Calculated properties

## orthorhombic Ag₂SiSeS₂ (space group #36)
DD-r2SCANH with spin-orbit coupling results
smallest vertical gap relative to the band gap E_g, both from DD-r2SCANH: 0.23 eV

## Ge4SiTe5 (space group R3m), temperature: 600, bands: hse06, carriers: electrons, doping: 19
perturbation theory (r2SCAN) results
ε_inf specified in the AMSET settings: 42.6

## tetragonal ScRu₂Ge₂ (space group #129)
r²SCAN results
calculated E_gap: 0.00 eV

## monoclinic Zn₃In₈Sn₃N₁₄ (space group #4)
HSE results
calculated E_gap: 0.97 eV